Task: estimate the r2SCAN on HSE06 geometries result for $\mathrm{Cu_{Ti}}$ in rutile (TiO$_2$) (charge 0, spin 3/2, about C1 symmetry, nucleus: Ti with 6 O at 1.81 to 2.14 Å, 3.06 Å from the atom with the most spin) (remark: hardly checked against measurements for such a metal; a lower, rearranged state exists; in a test radical the isotropic part was over 25% off the all-electron value).
Answer: A$_{iso}$(⁴⁷Ti) 1.71 MHz and ⁴⁷Ti anisotropic hyperfine coupling b (A∥ = a + 2b) -0.14 MHz